## MoSb2O6 (#2)
r²SCAN results
electronic permittivity by r2SCAN: 5.78

## Bi3Sr6O (#36)
r²SCAN+rVV10, from the optical spectrum results
plasma energy of the free electrons: 1.58 eV

## FeCuO3 (#148)
r²SCAN+U with the gap of HSE06, with independent particles results
film's extinction coefficient k at 193 nm: 1.41
film's refractive index n at 193 nm: 1.37

## CaTe2O5 (#14)
HSE results
calculated band gap: 4.72 eV

## Cu3AsSe2S2 (#5)
B3LYP results
calculated least direct gap: 0.83 eV
density: 4.79 g/cm³
energy above competing phases: 5 meV/atom

## Bi2Na5 (#72)
r²SCAN results
remark: the magnetic order is undecided
magnetic moment: 0.00 μB per atom

## Ga2Zn2Pr (#139)
r²SCAN results
formation energy: -0.57 eV per atom

## β-manganese sulfide (#216), (111) slab
r²SCAN+rVV10 results
remark: may be polar
surface energy: 1.23 J/m²

## HfNbAs (Pnma), (001) surface
r²SCAN results
surface energy: 1.88 J/m²

## Al5Si (Cmmm)
r²SCAN results
resistivity at 300 K of a square wire 8 nm wide in r2SCAN, with any correction for spin-orbit coupling: 12.7 μΩ cm
Drude lifetime of the electrons at 300 K in r2SCAN, with any correction for spin-orbit coupling: 8.2 fs
phonon-limited resistivity at 77 K by Ziman's formula in r2SCAN, with any correction for spin-orbit coupling: 0.56 μΩ cm
plasma energy in r2SCAN, with any correction for spin-orbit coupling: 11.10 eV
rise of the phonon-limited resistivity with temperature at 300 K: 0.385 % per K
ratio of the highest to the lowest resistivity by direction in r2SCAN, with any correction for spin-orbit coupling: 1.08

## CrB-type strontium monosilicide
isotropic Eliashberg theory in PBEsol results
superconducting temperature by isotropic Eliashberg theory: 0.0 K

## SnPd5Mn2 (#55), (130) slab
r²SCAN+rVV10 results
surface energy: 1.91 J/m²